Simulation summary

Calculations on the (110) surface of Pb2SeTe (P2/m) (11.5 Å film) with HSE12 yield a CBM depth below vacuum of 3.81 eV.

With HSE06, we obtain for the (001) surface of Lu2ZrO5 (Cmcm) (16.1 Å film) a CBM depth below vacuum of 1.04 eV.

With HISS, we obtain for the (100) GaAgMg2Se4 surface (I-42m, no. 121) (6.0 Å film) a CBM depth below vacuum of 4.11 eV.

Calculations on the (001) ScNaGe2O6 surface (C2/c, no. 15) (10.7 Å film) with r2SCAN+D3(BJ)-ATM yield a CBM depth below vacuum of 3.91 eV.

With r2SCAN, we obtain for the (100) ZnMg2S2Se surface (Cmc21, no. 36) (17.9 Å film) a CBM depth below vacuum of 2.79 eV.

With PBEsol, we obtain for the (110) CdAg2GeSe2Te2 surface (Fmm2, no. 42) (9.2 Å film) a CBM depth below vacuum of 4.34 eV.

Calculations on the (010) Sn2PbCs2Te4 surface (C2/m, no. 12) (6.6 Å film) with PBEsol yield a CBM depth below vacuum of 3.18 eV.

With HSE06, we obtain for the (100) copper germanium selenide surface (Cmc21, no. 36) (11.7 Å film) a CBM depth below vacuum of 4.01 eV.

Calculations on the (100) surface of CaAl2Te4 (P4/nbm) (12.0 Å film) with GAM yield a CBM depth below vacuum of 3.96 eV.

Calculations on the (100) Ag2MgGeO4 surface (I-4, no. 82) (5.0 Å film) with HSE12s yield a CBM depth below vacuum of 3.95 eV.

With r2SCAN, we obtain for the (001) TiSc2O5 surface (Cmcm, no. 63) (10.0 Å film) a CBM depth below vacuum of 3.79 eV.

With HSE06, we obtain for the (11-20) Hg2Cd2SSe3 surface (P3m1, no. 156) (10.7 Å film) a CBM depth below vacuum of 4.37 eV.

With HLE16, we obtain for the (11-20) ZnHg2MgTe4 surface (R3m, no. 160) (6.8 Å film) a CBM depth below vacuum of 4.73 eV.

Calculations on the (010) surface of SnTaNbO6 (Cm) (5.8 Å film) with r2SCAN yield a CBM depth below vacuum of 4.03 eV.

With PBEsol, we obtain for the (010) ordered In0.5Ga0.5S surface (P21/m, no. 11) (7.3 Å film) a CBM depth below vacuum of 3.62 eV.

With LDA, we obtain for the (100) SrLi2AsH surface (Cmcm, no. 63) (4.2 Å film) a CBM depth below vacuum of 2.27 eV.

With mTASK, we obtain for the (100) GaIn4As2Sb3 surface (Imm2, no. 44) (6.7 Å film) a CBM depth below vacuum of 3.77 eV.

With rVV10, we obtain for a 2D sheet of Sb2Te5 (C2/m, no. 12) (1 layer) a CBM depth below vacuum of 4.42 eV.

With PBEsol, we obtain for the (11-20) LaK3Br6 surface (R-3, no. 148) (8.2 Å film) a CBM depth below vacuum of 2.34 eV.

With HSE06, we obtain for the (11-20) surface of KLuO2 (R-3m) (6.7 Å film) a CBM depth below vacuum of 1.13 eV.

Calculations on the (100) surface of ZrSnO4 (I-4m2) (7.9 Å film) with HSE06 yield a CBM depth below vacuum of 3.52 eV.

With TASK, we obtain for the (11-20) TaLiO2 surface (P63/mmc, no. 194) (4.3 Å film) a CBM depth below vacuum of 2.32 eV.

With r2SCAN, we obtain for the (010) hafnium germanate surface (P21212, no. 18) (10.0 Å film) a CBM depth below vacuum of 3.23 eV.

With HISS, we obtain for the (11-20) surface of InAl3PAs3 (R3m) (10.1 Å film) a CBM depth below vacuum of 4.25 eV.